DFT results

According to r2SCAN meta-GGA, orthorhombic ScHfIr8 intermetallic [Amm2, orthorhombic] (no spin) has a ΔE_f of -0.59 eV atom⁻¹.
At the DFT (PBE) level, La2Cu11Ga6 [R-3m] shows a density ρ of 7.87 g/cm3, an E_compound − E_competing phases of 41 meV/atom, an E_coh per atom of 3.56 eV atom⁻¹ and an electronic DOS g(E_F) of 0.45 per eV per atom.
According to r²SCAN+U, CuBe2CrO4 [R-3m] has a density ρ of 4.72 g/cm3 and an E_compound − E_competing phases of 43 meV/atom.
According to r²SCAN+rVV10, monoclinic rubidium scandium zirconium oxide RbScZrO4 [P21/m, monoclinic] has a G-modulus of 37 GPa and an E of 95 GPa.
At the HSE06 hybrid DFT level, trigonal RbNaB2F8 [P-3, trigonal] shows a calculated bandgap of 10.21 eV.
At the r2SCAN meta-GGA level, tetragonal Tm2Pd2In intermetallic [P4/mbm, tetragonal] shows a density ρ of 10.50 g/cm3, an E_compound − E_competing phases of -20 meV/atom and an electronic DOS g(E_F) of 0.42 per eV per atom.
At the HSE06 hybrid DFT level, K2Pd3Se4 [Fddd] shows a calculated bandgap of 1.46 eV.
According to DFT (PBEsol), TlAgPb2F6 [P3m1] has a magnetic moment of 0.00 μB per atom.
At the r2SCAN meta-GGA level, monoclinic double perovskite NbSmSr2O6 shows a density ρ of 5.88 g/cm3 and an E_compound − E_competing phases of -10 meV/atom.
At the r²SCAN+rVV10 level, orthorhombic cesium copper zinc selenide Cs2CuZn2Se4 [Ibam, orthorhombic] shows a magnetic moment of 0.00 μB per atom.
According to DFT (PBE), CaMnGe [P4/nmm] has a magnetic moment of 0.00 μB per atom.
At the r²SCAN+U level, perovskite VTbO3 [Pnma, orthorhombic] shows a density ρ of 7.55 g/cm3.